DFT results

Au4Ag5In in No. 12, (100) facet, slab thickness = 21.7 Å by LDA (remark: doubtful) → near-Fermi-level density of states (DOS, window half-width ≈ 0.2 eV) 0.258 states/eV per atom
Ta4AlSi in No. 97, (100) facet, slab thickness = 12.4 Å by r²SCAN → near-Fermi-level density of states (DOS, window half-width ≈ 0.2 eV) 0.679 states/eV per atom
Zr2InN in R-3m, (11-20) surface, 6.5 Å film by r²SCAN+SOC → near-Fermi-level density of states (DOS, window half-width ≈ 0.2 eV) 0.550 states/eV per atom
Fe4Ni5 in No. 71, (010) facet, slab thickness = 13.2 Å by r²SCAN → near-Fermi-level density of states (DOS, window half-width ≈ 0.2 eV) 0.762 states/eV per atom, degree of spin polarisation around EF -59.38 %, largest local magnetic moment (spin contribution) 3.164 Bohr magnetons
bcc Cr, (311) facet, slab thickness = 11.5 Å by PBEsol → near-Fermi-level density of states (DOS, window half-width ≈ 0.2 eV) 0.828 states/eV per atom
Ca8Ga2Si in No. 12, (110) facet, slab thickness = 9.9 Å by PBEsol → near-Fermi-level density of states (DOS, window half-width ≈ 0.2 eV) 0.754 states/eV per atom
YCo2Si2 in I4/mmm, (100) surface, 7.7 Å film by HSE06 → near-Fermi-level density of states (DOS, window half-width ≈ 0.2 eV) 0.439 states/eV per atom
CrFe3Sb4 in No. 164, (10-10) facet, slab thickness = 6.8 Å by r²SCAN → near-Fermi-level density of states (DOS, window half-width ≈ 0.2 eV) 0.680 states/eV per atom, degree of spin polarisation around EF -10.02 %, largest local magnetic moment (spin contribution) 3.449 Bohr magnetons